First-principles data

compound  space group  functional  result  experimental value
LaIn2Sn2  P4/m  PBE  density ρ 7.20 g/cm3; formation energy ΔE_cp relative to the most competing phases 110 meV per atom; cohesive energy of the solid 3.38 eV per atom; density of states at the Fermi energy 0.58 per eV per atom  -
NiMgSb  I4/mmm  r2SCAN+rVV10  density ρ 5.80 g/cm3; cohesive energy of the solid 3.34 eV per atom; density of states at the Fermi energy 0.548 per eV per atom  -
Na2W4O13  I-4m2  r2SCAN+rVV10  density ρ 6.38 g/cm3; cohesive energy of the solid 6.15 eV per atom  -
BaVCoAs2  P4/nmm  r²SCAN  density ρ 6.33 g/cm3; formation energy ΔE_cp relative to the most competing phases 33 meV per atom; cohesive energy of the solid 4.19 eV per atom; density of states at the Fermi energy 0.42 per eV per atom  -
TlCsSe2  I4/mcm  r2SCAN+rVV10  density ρ 6.15 g/cm3; formation energy ΔE_cp relative to the most competing phases 11 meV per atom; cohesive energy of the solid 2.97 eV per atom  -
Ni4BeAl2Si3  P3m1  PBEsol  density ρ 5.24 g/cm3; density of states at the Fermi energy 0.22 per eV per atom  -
MoVTlBr6  Cm  r2SCAN+U+rVV10  density ρ 4.83 g/cm3; formation energy ΔE_cp relative to the most competing phases 40 meV per atom  -
AuCu2Sc3Si3  P-62m  r²SCAN  density ρ 6.14 g/cm3; formation energy ΔE_cp relative to the most competing phases 40 meV per atom; cohesive energy of the solid 4.84 eV per atom; density of states at the Fermi energy 0.26 per eV per atom  -
MnFeO4B  Pnma  r2SCAN+U  density ρ 4.32 g/cm3; formation energy ΔE_cp relative to the most competing phases 10 meV per atom  -
CsMn2Be2As3  R-3m  r2SCAN+rVV10  density ρ 4.78 g/cm3; formation energy ΔE_cp relative to the most competing phases 87 meV per atom; cohesive energy of the solid 3.47 eV per atom  -
SrFe2Sb2  I4/mmm  r²SCAN  density ρ 6.05 g/cm3; formation energy ΔE_cp relative to the most competing phases 140 meV per atom; cohesive energy of the solid 3.58 eV per atom; density of states at the Fermi energy 0.08 per eV per atom  -
InSc  P4/mmm  r²SCAN  density ρ 5.96 g/cm3; formation energy ΔE_cp relative to the most competing phases -65 meV per atom; cohesive energy of the solid 3.77 eV per atom; density of states at the Fermi energy 0.54 per eV per atom  -
Ag5AsSe4I2  Amm2  r2SCAN+rVV10  density ρ 6.27 g/cm3; formation energy ΔE_cp relative to the most competing phases 28 meV per atom; cohesive energy of the solid 2.86 eV per atom  -
YNiGe3  Cmmm  r²SCAN  density ρ 6.80 g/cm3; formation energy ΔE_cp relative to the most competing phases -11 meV per atom; cohesive energy of the solid 4.69 eV per atom; density of states at the Fermi energy 0.25 per eV per atom  -
TiLi2SiO5  P1  r²SCAN  density ρ 3.13 g/cm3; cohesive energy of the solid 5.86 eV per atom  -
SnTh3Se7  Pm  r2SCAN+rVV10  density ρ 7.30 g/cm3; cohesive energy of the solid 5.44 eV per atom  -
Mo4AlLiO8  F-43m  r2SCAN+U  density ρ 6.08 g/cm3; formation energy ΔE_cp relative to the most competing phases 285 meV per atom  -
Bi2Ge5Te8  P-3m1  r2SCAN+rVV10  density ρ 6.86 g/cm3; formation energy ΔE_cp relative to the most competing phases 45 meV per atom; cohesive energy of the solid 3.13 eV per atom  density 6.936 g/cm³ (trigonal, X-ray density)
ZrTa2B6  P63/mmc  r²SCAN  density ρ 10.11 g/cm3; formation energy ΔE_cp relative to the most competing phases 37 meV per atom; cohesive energy of the solid 7.34 eV per atom; density of states at the Fermi energy 0.25 per eV per atom  -
Hf2ErB6  P6/mmm  PBE  density ρ 10.37 g/cm3; formation energy ΔE_cp relative to the most competing phases -18 meV per atom; density of states at the Fermi energy 0.16 per eV per atom  -
monoclinic InLi3Cl6  -  PBEsol  density ρ 2.77 g/cm3  -
Mn2PaP2  Pnma  PBE  density ρ 8.63 g/cm3; formation energy ΔE_cp relative to the most competing phases 73 meV per atom; cohesive energy of the solid 5.16 eV per atom; density of states at the Fermi energy 0.80 per eV per atom  -
NaCoF6  R-3m  r2SCAN+U  density ρ 3.41 g/cm3; formation energy ΔE_cp relative to the most competing phases 16 meV per atom  -
SnNiCa  Pnma  r²SCAN  density ρ 5.79 g/cm3; formation energy ΔE_cp relative to the most competing phases 4 meV per atom; cohesive energy of the solid 3.83 eV per atom; density of states at the Fermi energy 0.54 per eV per atom  -